Simulation summary

Crystal & Case & Theory & Remark & Result \\
\hline
amorphous SiO2 surface bearing 4.1 OH groups per nm² & reaction O-H* + MoOF4 → O-MoOF3* + HF at a full inhibitor layer of (dimethylamino)trimethylsilane (bound by SiMe3(NMe2) + H* → SiC3H9* + C2H7N; 2.8 per nm²), supercell area 1.45 nm², p_gas = 10 Pa & transition-state theory on rev-vdW-DF2//r2SCAN+rVV10 & not checked against measurements; an unconfirmed saddle; one patch of a glass that a learned potential made; the slab has a lower form; with estimated vibrations & log10(net TOF / s⁻¹) at 250 °C, without competing reactions -12.6; log10(net TOF / s⁻¹) at 400 °C, without competing reactions -10.1; log10(net TOF / s⁻¹) at 550 °C, without competing reactions -8.4 \\
amorphous Si3N4, surface groups: 4.3 NH2/nm² + 4.3 NH/nm² & reaction N-H* + WF6 → N-WF5* + HF at a full inhibitor layer of acetylacetone (enol) (bound by Hacac + NH2* → C5H7O2* + NH3; 3.4 per nm²), less one molecule per cell,, supercell area 1.16 nm², p_gas = 10 Pa & transition-state theory on HSE06-D3(BJ)//r2SCAN+rVV10 & not checked against measurements; from a constrained structure, not a true saddle; its edge-sharing tetrahedra may be unusually reactive; one patch of a glass that a learned potential made; the slab has a lower form; with estimated vibrations & log10(net TOF / s⁻¹) at 250 °C, without competing reactions -9.0; log10(net TOF / s⁻¹) at 400 °C, without competing reactions -6.8; log10(net TOF / s⁻¹) at 550 °C, without competing reactions -5.3 \\
bare Ru(0001) surface & reaction Ru(C6H6)(chd) → C12H13Ru* + H* (by C-H scission; Ru(C6H6)(chd) = (benzene)(1,3-cyclohexadiene)ruthenium) at a full inhibitor layer of butanethiol (bound by BuSH → C4H9S* + ½ H2; 5.7 per nm²), supercell area 1.57 nm², p_gas = 10 Pa & transition-state theory on rev-vdW-DF2//r2SCAN+rVV10 & not checked against measurements; a surface atom is drawn up, over an unknown barrier; from a constrained structure, not a true saddle; the final products' energy is unknown; with estimated vibrations & log10(net TOF / s⁻¹) at 150 °C, without competing reactions -83.6; log10(net TOF / s⁻¹) at 250 °C, without competing reactions -67.9; log10(net TOF / s⁻¹) at 350 °C, without competing reactions -57.2 \\
amorphous Al2O3 with 7.2 OH per nm² & reaction O-H* + MoO2Cl2 → O-MoO2Cl* + HCl at a full inhibitor layer of butyl(dimethylamino)dimethylsilane (bound by SiMe2(nBu)(NMe2) + H* → SiC6H15* + C2H7N; 2.7 per nm²), 1.11 nm² cell, gas at 10 Pa & transition-state theory on rev-vdW-DF2//r2SCAN+rVV10 & not checked against measurements; one patch of a glass that a learned potential made; the slab has a lower form; with estimated vibrations & log10(net TOF / s⁻¹) at 250 °C, without competing reactions -15.5; log10(net TOF / s⁻¹) at 400 °C, without competing reactions -12.3; log10(net TOF / s⁻¹) at 550 °C, without competing reactions -10.2 \\
bare W(110) & reaction Si2Cl6 → Si(SiCl3)Cl2* + Cl* at a full inhibitor layer of (dimethylamino)trimethylsilane (bound by SiMe3(NMe2) → SiC5H14N* + ½ H2; 2.0 per nm²), 1.48 nm² cell, gas at 10 Pa & transition-state theory on r2SCAN+rVV10 & not checked against measurements; from a constrained structure, not a true saddle; other bonds change too; the inhibitors move aside, over an unknown barrier; the top may be a constrained point on the way into the layer; with estimated vibrations & log10(net TOF / s⁻¹) at 250 °C, without competing reactions -6.5; log10(net TOF / s⁻¹) at 400 °C, without competing reactions -5.2; log10(net TOF / s⁻¹) at 550 °C, without competing reactions -4.4 \\
Cu2O(100) with 5.6 bridging OH/nm² (model of native copper oxide) & reaction [C2H3O2]* + HfCl4 → Cl* + [C2H3O2]HfCl3* at a full inhibitor layer of acetic acid (bound by AcOH + OH* → C2H3O2* + H2O; 5.6 per nm²), less one molecule per cell,, supercell area 1.43 nm², p_gas = 10 Pa & transition-state theory on HSE06-D3(BJ)//r2SCAN+rVV10 & not checked against measurements; the product can fall back, so it assumes a further step that takes 1 s; with estimated vibrations & log10(net TOF / s⁻¹) at 150 °C, without competing reactions -5.1; log10(net TOF / s⁻¹) at 250 °C, without competing reactions -4.1; log10(net TOF / s⁻¹) at 350 °C, without competing reactions -3.5 \\
bare TiN(100) slab & reaction Mo(NMe2)4 → C8H23MoN4* + H* (by C-H scission, on the surface's metal atoms; Mo(NMe2)4 = tetrakis(dimethylamido)molybdenum) at a full inhibitor layer of bis(dimethylamino)dimethylsilane (bound by SiMe2(NMe2)2 → SiC4H12N* + C2H6N*; 1.1 per nm²), less one molecule per cell,, supercell area 1.78 nm², p_gas = 10 Pa & transition-state theory on r2SCAN+rVV10 & not checked against measurements; with estimated vibrations & log10(net TOF / s⁻¹) at 150 °C, without competing reactions -15.3; log10(net TOF / s⁻¹) at 250 °C, without competing reactions -9.9; log10(net TOF / s⁻¹) at 350 °C, without competing reactions -6.2 \\
amorphous Ta2O5 surface bearing 4.7 OH groups per nm² & reaction O-H* + MoO2Cl2 → O-MoOCl2(OH)* at a full inhibitor layer of ethanol (bound by EtOH + OH* → C2H5O* + H2O; 4.7 per nm²), less one molecule per cell,, supercell area 1.27 nm², p_gas = 10 Pa & transition-state theory on ωB97M-V//r2SCAN+rVV10 & not checked against measurements; one patch of a glass that a learned potential made; the product can fall back, so it assumes a further step that takes 1 s; the slab has a lower form; with estimated vibrations & log10(net TOF / s⁻¹) at 250 °C, without competing reactions -8.8; log10(net TOF / s⁻¹) at 400 °C, without competing reactions -10.0; log10(net TOF / s⁻¹) at 550 °C, without competing reactions -10.6 \\
amorphous HfO2 surface bearing 6.7 OH groups per nm² & reaction O-H* + Hf(NMe2)4 → O-Hf(NMe2)3* + HNMe2 (Hf(NMe2)4 = tetrakis(dimethylamido)hafnium) at a full inhibitor layer of iodoethane (bound by EtI → C2H5* + I*; 1.7 per nm²), less one molecule per cell,, supercell area 1.19 nm², p_gas = 10 Pa & transition-state theory on optB88-vdW//r2SCAN+rVV10 & not checked against measurements; one patch of a glass that a learned potential made; other bonds change too; with estimated vibrations & log10(net TOF / s⁻¹) at 150 °C, without competing reactions 4.1; log10(net TOF / s⁻¹) at 250 °C, without competing reactions 4.1; log10(net TOF / s⁻¹) at 350 °C, without competing reactions 3.3 \\
bare Cu(111) surface & reaction [C5HF6O2]* + HfCl4 → Cl* + [C5HF6O2]HfCl3* at a full inhibitor layer of hexafluoroacetylacetone (enol) (bound by Hhfac → C5HO2F6* + ½ H2; 2.7 per nm²), supercell area 1.48 nm², p_gas = 10 Pa & transition-state theory on rev-vdW-DF2//r2SCAN+rVV10 & not checked against measurements; a higher saddle may lie on the way; a product has no bond to the surface, and might desorb; from a constrained structure, not a true saddle; the top may be a constrained point on the way into the layer; with estimated vibrations & log10(net TOF / s⁻¹) at 150 °C, without competing reactions -4.6; log10(net TOF / s⁻¹) at 250 °C, without competing reactions -3.6; log10(net TOF / s⁻¹) at 350 °C, without competing reactions -2.8 \\
clean C54-TiSi2(001) & reaction Ru(cymene)(chd) → C16H21Ru* + H* (by C-H scission; Ru(cymene)(chd) = (1,3-cyclohexadiene)(p-cymene)ruthenium), supercell area 1.57 nm², p_gas = 10 Pa & transition-state theory on r2SCAN+rVV10 & this method missed its lab check on sticking probabilities; a higher saddle may lie on the way; assumes that the H is carried off; the adsorbed molecule has a nearly broken bond; the slab has a lower form & log10(net TOF / s⁻¹) at 150 °C, without competing reactions 4.2; log10(net TOF / s⁻¹) at 250 °C, without competing reactions 4.1; log10(net TOF / s⁻¹) at 350 °C, without competing reactions 4.1; log10(net TOF / s⁻¹) at 450 °C, without competing reactions 4.0 \\
bare Mo(110) & reaction Mo(cht)(CO)3 → Mo(cht)(CO)2* + CO* (Mo(cht)(CO)3 = tricarbonyl(cycloheptatriene)molybdenum) at a full inhibitor layer of trimethoxy(propyl)silane (bound by Si(nPr)(OMe)3 → SiC5H13O2* + CH2O* + ½ H2; 2.0 per nm²), less one molecule per cell,, 1.54 nm² cell, gas at 10 Pa & transition-state theory on optB88-vdW//r2SCAN+rVV10 & not checked against measurements; a spectator ligand has slipped on or left its metal; a structure isn't fully relaxed; an unconfirmed saddle; the inhibitors move aside, over an unknown barrier; with estimated vibrations & log10(net TOF / s⁻¹) at 150 °C, without competing reactions 4.2; log10(net TOF / s⁻¹) at 250 °C, without competing reactions 4.1; log10(net TOF / s⁻¹) at 350 °C, without competing reactions 4.1 \\
amorphous TiO2 with 4.1 OH per nm² & reaction O-H* + Mo(cht)(CO)3 → O-Mo(CO)3(cht·H)* (Mo(cht)(CO)3 = tricarbonyl(cycloheptatriene)molybdenum), 1.46 nm² cell, gas at 10 Pa & transition-state theory on HSE06-D3(BJ)//r2SCAN+rVV10 & r2SCAN+rVV10 missed its lab check on sticking probabilities; one patch of a glass that a learned potential made; the product can fall back, so it assumes a further step that takes 1 s & log10(net TOF / s⁻¹) at 150 °C, without competing reactions -4.6; log10(net TOF / s⁻¹) at 250 °C, without competing reactions -6.6; log10(net TOF / s⁻¹) at 350 °C, without competing reactions -8.0; log10(net TOF / s⁻¹) at 450 °C, without competing reactions -9.0 \\